First-principles data

compound	symmetry	functional	remark	net magnetic moment μ [μ_B/atom]
Mn9O8F2	P2	r²SCAN+U	-	0.00
La2PtN2	I4/mmm	HSE06 hybrid DFT	-	0.00
NbVF6	Fm-3m	r2SCAN meta-GGA	-	0.00
Dy2ReOsB4	Pmn21	DFT (PBE)	4f moments left out	0.00
NiMnS2	I-42d	r2SCAN meta-GGA	-	0.75
Ag2CdO4	Pbcm	r2SCAN meta-GGA	-	0.00
InSiSe3	P21/c	r²SCAN+rVV10	-	0.00
Te	P6/mmm	DFT (PBE)	-	0.00
BaAg2Sn2	I4/mmm	DFT (PBE)	-	0.00
Li2PdAl	F-43m	DFT (PBE)	-	0.00
KNaNi2F6	R32	r²SCAN+rVV10	-	0.00
chalcopyrite silver gallium ditelluride	-	r2SCAN meta-GGA	-	0.00